Calculated properties

* ZnHF (F-43m): DFT-r2SCAN V/N 9.7 Å³ per atom
* Y3Sc4N7 (Cm): DFT-r2SCAN V/N 12.9 Å³ per atom
* GaAlPSb (R3m), +2% equibiaxial strain in (0001), other strain components zero: B3LYP theoretical energy gap 1.22 eV
* Cd2Zn3Se2Te3 (R3m): DFT-r2SCAN reciprocal of the direction-averaged inverse hole effective mass 0.305 m_0